| Crystal | Space group | Case | Theory | Remark | Result |
|---|---|---|---|---|---|
| CrPdAs | P-62m | - | GGA-PBEsol | - | net magnetic moment μ 0.97 μB/atom |
| HfTiZn2 | P4/mmm, no. 123 | W_Ti center, 1 in 8 | r²SCAN | - | substitution energy 1.84 eV |
| Sc3Zr2N4 | R-3m, no. 166 | - | r²SCAN | - | average DOS within approximately ±0.2 eV of the Fermi level 0.315 states/eV per atom |
| HfFeCo4 | F-43m, no. 216 | Au_Co center, 1 in 16 | PBEsol+DMFT | - | largest paramagnetic-state d-shell local moment at long times 2.614 μB; largest unscreened (instantaneous) d-shell local moment 2.797 μB |
| AlIn2GaTeSeS2 | Pm | - | AM05 | - | conduction-band effective mass 0.34 mₑ |
| IrNi6CuAg4 | Imm2 | - | r²SCAN | doubtful | mean atomic volume 13.2 Å^3/atom |
| Pd6AuAg | P4/mmm, no. 123 | - | r²SCAN | - | average DOS within approximately ±0.4 eV of the Fermi level 1.077 states/eV per atom |
| Ti3AuC | Pm-3m, no. 221 | B_C center, 1 in 8 | r2SCAN+rVV10 | - | average DOS within approximately ±0.4 eV of the Fermi level 0.548 states/eV per atom |